| Crystal | Symmetry | Functional | Remark | Result |
|---|---|---|---|---|
| H4CuO2F2 | C2/m, monoclinic | HSE12s | - | 589 nm extinction coefficient 0.000; 193 nm extinction coefficient 0.000 |
| CsNbN2 | Fd-3m | PBEsol | doubtful: two programs disagree under PBEsol | 589 nm extinction coefficient 0.701 |